{"formula": "Na2TaNbO6", "sg": "P4/mmm", "case": "at 12 GPa", "xc": "GGA-PBEsol", "enthalpy difference with respect to the Pmm2 structure [meV atom⁻¹]": 1.51}